Calculated properties

Within DFT (PBEsol), Zr diffusion along the coincidence interface of Cu(001) with TiN(001) (commensurate 13:9 interface supercell, rotated 33.7°, TiN strained 1.5%/1.5%) (remark: the same calculation in r2SCAN missed its lab check; an idealized interface; may depend on the cell's width) is found to have an activation energy difference relative to bulk diffusion, along the easiest direction of 0.20 eV and an activation enthalpy of s·δ·D_gb relative to volume diffusion, lowest-energy direction of -1.23 eV. Within RPBE, Zn diffusion along the Σ13 (320)[001] symmetric tilt grain boundary in fcc Cu (remark: the same calculation in r2SCAN missed its lab check; may depend on the cell's width) is found to have an activation energy difference relative to bulk diffusion, along the easiest direction of -0.94 eV and an activation enthalpy of s·δ·D_gb relative to volume diffusion, lowest-energy direction of -1.10 eV.